| Compound | System | Theory | Remark | O 1s core-level shift with respect to O bound to 2 H atoms in gaseous H2O [eV] |
|---|---|---|---|---|
| α-cristobalite SiO2(101) with 4.9 single silanols per nm² | O atom (in C2H6O2Sb; bonded to H and Sb; accepting an H bond from O, donating an H bond to O) of the adsorbed product of the step O-Sb(OEt)2* + H2O → O-Sb(OH)(OEt)* + EtOH (earlier: Sb(OEt)3 binds at O-H and loses OEt as EtOH), coverage 0.61 per nm² | HSE06 ΔSCF on r2SCAN+rVV10 geometries | not checked against measurements; the product may have lower forms; less sure, as electrons probably drifted into a level that the hole pulls down | -2.11 |